Computed values

According to r²SCAN on HSE06 geometries, Ge incorporated on the Si sublattice neighboring Ge incorporated on the Si sublattice in alpha-quartz SiO2 [P3_221, #154] (charge -1, spin 1/2, about C1 symmetry, nucleus: O with 2 Ge at 1.72 to 1.92 Å, 1.92 Å from the atom with the most spin) (remark: this charge is never the stable one; in a test radical the isotropic part was over 25% off the all-electron value) has an isotropic ¹⁷O hyperfine constant A_iso of -143 MHz and an anisotropic part b of the ¹⁷O hyperfine interaction (A∥ = a_iso + 2b) of -43.2 MHz.